Calculated properties

* indium gallium oxide (amorphous, 2 In per 1 Ga), H atom (neighbours Ga at 1.54 Å (which has 4 O); nearest O at 2.59 and 2.59 Å; H at 2.26 Å) at an O vacancy holding two H (charge 0; as two H on metals; the missing O was bonded to 1 In and 2 Ga; nearest metals Ga at 1.9 Å, Ga at 2.0 Å, In at 2.5 Å, In at 3.1 Å and In at 3.3 Å): r2SCAN (remark: such values missed their lab check, which had only other elements; a learned potential made the glass) quadrupole coupling C_Q of ²H 0.076 MHz, field-gradient asymmetry η 0.06
* amorphous indium gallium zinc oxide with an atomic ratio of In:Ga:Zn = 4:1:1, H atom (neighbours Ga at 1.55 Å (which has 3 O); nearest O at 2.48 and 2.55 Å) at an O vacancy holding one H (charge -1; as H on metal; the missing O was bonded to 1 In and 2 Ga; nearest metals Ga at 1.6 Å, In at 1.7 Å, Ga at 2.1 Å, In at 3.5 Å and In at 3.6 Å): LAK on r2SCAN geometries (remark: such values missed their lab check, which had only other elements; a learned potential made the glass; it may ionize in a larger cell; metals trap two of the electrons, and in HSE06 such forms are almost never as stable as charge +1) quadrupole coupling C_Q of ²H 0.080 MHz, field-gradient asymmetry η 0.04
* amorphous In-Ga-Zn oxide (In:Ga:Zn = 1:1:4), H atom (of a hydroxyl; nearest O at 1.002 and 1.59 Å; its O has Zn at 2.04 Å (which has 5 O), Zn at 2.04 Å (4 O), Zn at 2.09 Å (4 O)) at interstitial H (charge -1; as a hydroxyl; nearest metals Zn at 2.3 Å, Zn at 2.5 Å, Zn at 2.5 Å, Zn at 2.6 Å and Ga at 2.9 Å): HSE06 on r2SCAN geometries (remark: such values missed their lab check, which had only other elements; a learned potential made the glass; it may ionize in a larger cell; metals trap two of the electrons, and in HSE06 such forms are almost never as stable as charge +1; includes a lasting rearrangement of the glass) quadrupole coupling C_Q of ²H 0.185 MHz, field-gradient asymmetry η 0.06
* underdense amorphous InGaZnO4 of density 5.53 g/cm³, H atom (neighbours Ga at 1.69 Å (which has 3 O), In at 1.92 Å (4 O); nearest O at 2.68 and 2.74 Å) at an O vacancy with one H 3.2 Å away (charge -1; as H on metal; the missing O was bonded to 3 In and 1 Ga; the metals nearest to the vacant site are Zn at 1.4 Å, In at 1.8 Å, In at 2.3 Å, Ga at 3.0 Å and Ga at 3.5 Å): r2SCAN (remark: such values missed their lab check, which had only other elements; a learned potential made the glass; metals trap two of the electrons, and in HSE06 such forms are almost never as stable as charge +1; includes a lasting rearrangement of the glass) quadrupole coupling C_Q of ²H 0.062 MHz, field-gradient asymmetry η 0.35
* amorphous indium gallium zinc oxide with an atomic ratio of In:Ga:Zn = 2:1:1, H atom (of a hydroxyl; nearest O at 0.981 and 2.02 Å; its O has Zn at 2.02 Å (which has 5 O), In at 2.19 Å (6 O), In at 2.56 Å (5 O); H at 2.29 Å) at two interstitial H from a split H2 (charge 0; as one H on metal and a hydroxyl; the metals nearest to either H are In at 1.7 Å, Zn at 2.5 Å, Ga at 2.6 Å, In at 2.6 Å and Ga at 3.0 Å): LAK on r2SCAN geometries (remark: such values missed their lab check, which had only other elements; a learned potential made the glass; the structure isn't a minimum in HSE06) quadrupole coupling C_Q of ²H 0.249 MHz, field-gradient asymmetry η 0.06
* amorphous In-Ga-Zn oxide (In:Ga:Zn = 1:2:1), H atom (of a hydroxyl; nearest O at 0.972 and 2.10 Å; its O has Ga at 1.96 Å (which has 5 O), Ga at 2.22 Å (5 O), In at 2.29 Å (4 O)) at interstitial H (charge -1; as a hydroxyl; nearest metals Ga at 2.5 Å, Ga at 2.5 Å, Ga at 2.8 Å, In at 2.8 Å and In at 3.0 Å): r2SCAN (remark: such values missed their lab check, which had only other elements; a learned potential made the glass; it may ionize in a larger cell; metals trap two of the electrons, and in HSE06 such forms are almost never as stable as charge +1; includes a lasting rearrangement of the glass) quadrupole coupling C_Q of ²H 0.276 MHz, field-gradient asymmetry η 0.00
* amorphous indium gallium zinc oxide with an atomic ratio of In:Ga:Zn = 2:1:3, H atom (of a hydroxyl; nearest O at 1.014 and 1.61 Å; its O has Zn at 2.05 Å (which has 5 O), Zn at 2.09 Å (5 O), In at 2.27 Å (6 O)) at interstitial H (charge -1; as a hydroxyl; nearest metals Zn at 2.2 Å, In at 2.4 Å, In at 2.6 Å, Zn at 2.7 Å and Zn at 2.8 Å): r2SCAN (remark: such values missed their lab check, which had only other elements; a learned potential made the glass; it may ionize in a larger cell; metals trap two of the electrons, and in HSE06 such forms are almost never as stable as charge +1) quadrupole coupling C_Q of ²H 0.159 MHz, field-gradient asymmetry η 0.09
* gallium zinc oxide (amorphous, 1 Ga per 1 Zn), H atom (of a hydroxyl; nearest O at 0.974 and 2.05 Å; its O has Zn at 1.96 Å (which has 4 O), Ga at 2.11 Å (5 O), Zn at 2.27 Å (5 O)) at interstitial H (charge -1; as a hydroxyl; nearest metals Zn at 2.4 Å, Zn at 2.5 Å, Ga at 2.6 Å, Ga at 2.8 Å and Zn at 3.0 Å): LAK on r2SCAN geometries (remark: such values missed their lab check, which had only other elements; a learned potential made the glass; metals trap two of the electrons; includes a lasting rearrangement of the glass) quadrupole coupling C_Q of ²H 0.268 MHz, field-gradient asymmetry η 0.02
* indium gallium oxide (amorphous, 1 In per 5 Ga), H atom (neighbours Ga at 1.68 Å (which has 3 O), Ga at 1.68 Å (3 O); nearest O at 2.68 and 2.70 Å; H at 2.23 Å) at an O vacancy holding two H (charge 0; as two H on metals; the missing O was bonded to 3 Ga; nearest metals Ga at 1.9 Å, Ga at 2.0 Å, Ga at 2.1 Å, Ga at 3.7 Å and Ga at 3.9 Å): LAK on r2SCAN geometries (remark: such values missed their lab check, which had only other elements; a learned potential made the glass) quadrupole coupling C_Q of ²H 0.089 MHz, field-gradient asymmetry η 0.24
* amorphous indium gallium zinc oxide with an atomic ratio of In:Ga:Zn = 5:1:6, H atom (of a hydroxyl; nearest O at 0.996 and 1.68 Å; its O has In at 2.24 Å (which has 6 O), In at 2.28 Å (6 O), In at 2.34 Å (6 O)) at interstitial H (charge +1; as a hydroxyl; nearest metals Zn at 2.4 Å, In at 2.5 Å, In at 2.6 Å, In at 2.7 Å and In at 3.0 Å): LAK on r2SCAN geometries (remark: such values missed their lab check, which had only other elements; a learned potential made the glass; the structure isn't a minimum in HSE06) quadrupole coupling C_Q of ²H 0.198 MHz, field-gradient asymmetry η 0.02
* indium gallium oxide (amorphous, 1 In per 2 Ga), H atom (neighbours Ga at 1.80 Å (which has 4 O), In at 2.09 Å (5 O), In at 2.38 Å (5 O); nearest O at 2.51 and 2.54 Å) at interstitial H (charge -1; as H on metal; nearest metals Ga at 1.8 Å, In at 2.1 Å, In at 2.4 Å, In at 3.3 Å and Ga at 3.5 Å): LAK on r2SCAN geometries (remark: such values missed their lab check, which had only other elements; a learned potential made the glass; usually not the lowest form at this charge; includes a lasting rearrangement of the glass) quadrupole coupling C_Q of ²H 0.045 MHz, field-gradient asymmetry η 0.37
* amorphous indium gallium zinc oxide with an atomic ratio of In:Ga:Zn = 2:3:1, H atom (neighbours Ga at 1.64 Å (which has 3 O), In at 1.93 Å (4 O); nearest O at 2.73 and 2.73 Å) at an O vacancy holding two H (charge +2; as one H on metal and a hydroxyl; the missing O was bonded to 1 In and 2 Ga; nearest metals Ga at 1.9 Å, In at 1.9 Å, Ga at 3.1 Å, Ga at 3.2 Å and Ga at 3.6 Å): HSE06 on r2SCAN geometries (remark: such values missed their lab check, which had only other elements; a learned potential made the glass; includes a lasting rearrangement of the glass) quadrupole coupling C_Q of ²H 0.078 MHz, field-gradient asymmetry η 0.22
* gallium zinc oxide (amorphous, 2 Ga per 1 Zn), H atom (of a hydroxyl; nearest O at 0.967 and 2.19 Å; its O has Zn at 2.02 Å (which has 4 O), Zn at 2.11 Å (5 O), Ga at 2.23 Å (4 O)) at interstitial H (charge -1; as a hydroxyl; nearest metals Ga at 2.5 Å, Zn at 2.5 Å, Zn at 2.5 Å, Ga at 3.0 Å and Ga at 3.0 Å): HSE06 on r2SCAN geometries (remark: such values missed their lab check, which had only other elements; a learned potential made the glass; metals trap two of the electrons; includes a lasting rearrangement of the glass) quadrupole coupling C_Q of ²H 0.301 MHz, field-gradient asymmetry η 0.05
* amorphous indium gallium zinc oxide with an atomic ratio of In:Ga:Zn = 1:4:1, H atom (of a hydroxyl; nearest O at 1.003 and 1.60 Å; its O has Ga at 1.93 Å (which has 4 O), Ga at 1.98 Å (5 O)) at interstitial H (charge +1; as a hydroxyl; nearest metals Ga at 2.3 Å, Ga at 2.4 Å, Ga at 2.7 Å, Ga at 3.0 Å and Ga at 3.0 Å): r2SCAN (remark: such values missed their lab check, which had only other elements; a learned potential made the glass) quadrupole coupling C_Q of ²H 0.185 MHz, field-gradient asymmetry η 0.10
* indium zinc oxide (amorphous, 2 In per 1 Zn), H atom (of a hydroxyl; nearest O at 1.016 and 2.77 Å; its O has Zn at 2.10 Å (which has 4 O), In at 2.15 Å (5 O), In at 2.23 Å (5 O); H at 1.260 Å) at two interstitial H from a split H2 (charge 0; as one H on metal and a hydroxyl; the metals nearest to either H are Zn at 1.8 Å, In at 2.0 Å, Zn at 2.5 Å, In at 2.6 Å and In at 2.6 Å): r2SCAN (remark: such values missed their lab check, which had only other elements; a learned potential made the glass) quadrupole coupling C_Q of ²H 0.173 MHz, field-gradient asymmetry η 0.05
* indium zinc oxide (amorphous, 5 In per 1 Zn), H atom (of a hydroxyl; nearest O at 0.982 and 1.69 Å; its O has In at 2.11 Å (which has 6 O), In at 2.25 Å (5 O), In at 2.26 Å (6 O)) at interstitial H (charge -1; as a hydroxyl; nearest metals Zn at 2.2 Å, In at 2.3 Å, In at 2.6 Å, In at 2.8 Å and In at 3.4 Å): r2SCAN (remark: such values missed their lab check, which had only other elements; a learned potential made the glass; it may ionize in a larger cell; metals trap two of the electrons, and in HSE06 such forms are almost never as stable as charge +1) quadrupole coupling C_Q of ²H 0.236 MHz, field-gradient asymmetry η 0.04
* indium zinc oxide (amorphous, 1 In per 2 Zn), H atom (of a hydroxyl; nearest O at 1.005 and 1.61 Å; its O has In at 2.15 Å (which has 6 O), In at 2.16 Å (5 O)) at interstitial H (charge +1; as a hydroxyl; nearest metals Zn at 2.2 Å, In at 2.5 Å, In at 2.7 Å, Zn at 2.8 Å and Zn at 2.9 Å): r2SCAN (remark: such values missed their lab check, which had only other elements; a learned potential made the glass) quadrupole coupling C_Q of ²H 0.178 MHz, field-gradient asymmetry η 0.15